Calculated properties

When a Ga atom (bonded to 4 O and 1 H; to 6 O without the defect; 2.13 Å from the defect) at an O vacancy holding one H (charge +1; as H on metal; the missing O was bonded to 3 Ga; nearest metals Ga at 1.8 Å, Ga at 2.3 Å, Ga at 3.1 Å, Zn at 3.1 Å and Ga at 3.5 Å) in a-GaZnO (Ga:Zn = 5:1) is calculated with LAK on r2SCAN geometries (remark: such values missed their lab check; a learned potential made the glass; the sign means little, as η is near 1), the NQCC C_Q for Ga-71 is 16.8 MHz. When a Ga atom (bonded to 4 O; 3.84 Å from the defect) at an O vacancy holding two H (charge +2; as one H on metal and a hydroxyl; the missing O was bonded to 2 Ga; nearest metals Ga at 1.8 Å, Ga at 2.0 Å, Ga at 2.7 Å, In at 3.3 Å and In at 3.5 Å) in a-InGaO (In:Ga = 1:2) is calculated with HSE06 on r2SCAN geometries (remark: such values missed their lab check; a learned potential made the glass), the NQCC C_Q for Ga-71 is 20.7 MHz. We ran r2SCAN meta-GGA on a Ga atom (bonded to 4 O; 3.94 Å from the defect) at interstitial H (charge +1; as a hydroxyl; nearest metals Ga at 2.5 Å, Ga at 2.6 Å, In at 2.8 Å, Ga at 2.8 Å and Ga at 2.8 Å) in a-InGaO (In:Ga = 1:5) (remark: such values missed their lab check; a learned potential made the glass; includes a lasting rearrangement of the glass) and found that its NQCC C_Q for Ga-71 is -19.3 MHz and its η (EFG) is 0.35. We ran LAK on r2SCAN geometries on a Ga atom (bonded to 4 O; 3.84 Å from the defect) at an O vacancy holding one H (charge +1; as H on metal; the missing O was bonded to 1 Ga and 2 Zn; nearest metals Ga at 1.7 Å, Zn at 2.0 Å, Zn at 2.2 Å, Zn at 2.9 Å and Zn at 3.8 Å) in a-GaZnO (Ga:Zn = 1:1) (remark: such values missed their lab check; a learned potential made the glass) and found that its NQCC C_Q for Ga-71 is -14.0 MHz. When a Ga atom (bonded to 5 O; 2.91 Å from the defect) at an O vacancy holding one H (charge -1; as H on metal; the missing O was bonded to 3 Ga; nearest metals Ga at 2.0 Å, Ga at 2.0 Å, Ga at 2.6 Å, Ga at 2.7 Å and Ga at 3.0 Å) in am-Ga2O3 is calculated with LAK on r2SCAN geometries (remark: such values missed their lab check; a learned potential made the glass; metals trap two of the electrons), the NQCC C_Q for Ga-71 is 12.7 MHz. We ran HSE06 on r2SCAN geometries on a Ga atom (bonded to 4 O; to 5 O without the defect; 2.38 Å from the defect) at an O vacancy (charge 0; the missing O was bonded to 2 Ga and 1 Zn; nearest metals Ga at 1.7 Å, Zn at 1.7 Å, Ga at 2.4 Å, Ga at 3.2 Å and Ga at 3.5 Å) in a-GaZnO (Ga:Zn = 2:1) (remark: such values missed their lab check; a learned potential made the glass) and found that its NQCC C_Q for Ga-71 is -16.1 MHz. When a Ga atom (bonded to 4 O; to 5 O without the defect; 2.38 Å from the defect) at an O vacancy holding one H (charge +1; as H on metal; the missing O was bonded to 1 In, 1 Ga and 2 Zn; nearest metals Zn at 1.9 Å, Zn at 2.0 Å, Ga at 2.4 Å, In at 2.4 Å and Zn at 2.9 Å) in amorphous indium gallium zinc oxide with an atomic ratio of In:Ga:Zn = 1:3:6 is calculated with HSE06 on r2SCAN geometries (remark: such values missed their lab check; a learned potential made the glass), the NQCC C_Q for Ga-71 is 30.4 MHz. When a Ga atom (bonded to 4 O at 1.82 to 1.91 Å) in amorphous In-Ga-Zn oxide (In:Ga:Zn = 10:1:1) (defect-free, quenched sample 5) is calculated with r2SCAN meta-GGA (remark: such values missed their lab check; a learned potential made the glass), the NQCC C_Q for Ga-71 is 18.6 MHz and the η (EFG) is 0.89. We ran HSE06 on r2SCAN geometries on a Ga atom (bonded to 4 O at 1.81 to 1.88 Å) in amorphous indium gallium zinc oxide with an atomic ratio of In:Ga:Zn = 1:4:1 (quenched, defect-free, sample ID 8) (remark: such values missed their lab check; a learned potential made the glass) and found that its NQCC C_Q for Ga-71 is 17.1 MHz. When a Ga atom (bonded to 4 O at 1.84 to 1.87 Å) in amorphous indium gallium zinc oxide with an atomic ratio of In:Ga:Zn = 4:1:1 (quenched, defect-free, sample ID 7) is calculated with r2SCAN meta-GGA (remark: such values missed their lab check; a learned potential made the glass), the NQCC C_Q for Ga-71 is -17.9 MHz and the η (EFG) is 0.66. We ran r2SCAN meta-GGA on a Ga atom (bonded to 4 O at 1.81 to 1.90 Å) in amorphous indium gallium zinc oxide with an atomic ratio of In:Ga:Zn = 3:2:1 (quenched, defect-free, sample ID 7) (remark: such values missed their lab check; a learned potential made the glass; the sign means little, as η is near 1) and found that its NQCC C_Q for Ga-71 is 13.3 MHz and its η (EFG) is 0.90. When a Ga atom (bonded to 4 O; 3.94 Å from the defect) at interstitial H (charge +1; as a hydroxyl; nearest metals Ga at 2.4 Å, Zn at 2.5 Å, Zn at 2.5 Å, Zn at 2.7 Å and Zn at 2.7 Å) in amorphous Ga-Zn oxide (Ga:Zn = 1:2) is calculated with r2SCAN meta-GGA (remark: such values missed their lab check; a learned potential made the glass; includes a lasting rearrangement of the glass), the NQCC C_Q for Ga-71 is 16.6 MHz and the η (EFG) is 0.41. When a Ga atom (neighbours O at 1.83, 1.83 and 1.86 Å; H at 1.56 Å; nearest metal Ga at 3.13 Å; 1.56 Å from the defect) at an O vacancy holding one H (charge +1; as H on metal; the missing O was bonded to 2 In and 2 Ga; nearest metals Ga at 1.6 Å, In at 2.2 Å, In at 2.3 Å, Ga at 2.6 Å and Ga at 3.6 Å) in a-InGaO (In:Ga = 1:1) is calculated with LAK on r2SCAN geometries (remark: such values missed their lab check; a learned potential made the glass), the NQCC C_Q for Ga-71 is -12.4 MHz and the η (EFG) is 0.57. We ran r2SCAN meta-GGA on a Ga atom (bonded to 5 O; 3.95 Å from the defect) (the lower in coupling of 2 such) at an O vacancy holding one H (charge +1; as H on metal; the missing O was bonded to 1 In, 1 Ga and 1 Zn; nearest metals In at 1.7 Å, Zn at 2.1 Å, Ga at 2.4 Å, In at 3.2 Å and In at 3.4 Å) in amorphous In-Ga-Zn oxide (In:Ga:Zn = 2:3:1) (remark: such values missed their lab check; a learned potential made the glass; includes a lasting rearrangement of the glass) and found that its NQCC C_Q for Ga-71 is -20.3 MHz and its η (EFG) is 0.80. We ran r2SCAN meta-GGA on a Ga atom (bonded to 5 O at 1.87 to 2.25 Å) in a-InGaO (In:Ga = 2:1) (quenched, defect-free, sample ID 3) (remark: such values missed their lab check; a learned potential made the glass) and found that its NQCC C_Q for Ga-71 is 15.4 MHz and its η (EFG) is 0.47. When a Ga atom (bonded to 4 O; 3.43 Å from the defect) at an O vacancy holding one H (charge +1; as H on metal; the missing O was bonded to 2 In and 2 Ga; nearest metals Ga at 1.9 Å, In at 2.3 Å, Ga at 2.4 Å, In at 2.5 Å and Ga at 3.4 Å) in a-InGaO (In:Ga = 3:1) is calculated with LAK on r2SCAN geometries (remark: such values missed their lab check; a learned potential made the glass; the structure isn't a minimum in HSE06; includes a lasting rearrangement of the glass), the NQCC C_Q for Ga-71 is 14.0 MHz.